Simulation summary

- SnSO (Imma): MACE-MPA-0 (machine-learned potential) bulk modulus B$_0$ 51 GPa